According to r²SCAN, Nb$_3$B$_3$C (No. 63) has a magnetization M of 0.0 Bohr magnetons per atom.

At the r²SCAN level, MgBe$_2$N$_2$ (10$\bar{1}$1) (No. 164) shows an IP of 4.1 eV.